Simulation summary

With WC, we obtain for the (001) surface of LiNbO3 (C2/c) (19.6 Å film) a CBM depth below vacuum of 3.1 eV. In the lab, LiNbO3 (R3c) shows an electron affinity of 1.5 eV. Calculations on the (010) surface of TiO2-II (Pbcn) (8.4 Å film) with hybrid DFT (HSE06) yield a CBM depth below vacuum of 4.0 eV. Experiment gives TiO2 (phase not stated) an electron affinity of 4.1 eV (from conduction band minimum versus vacuum).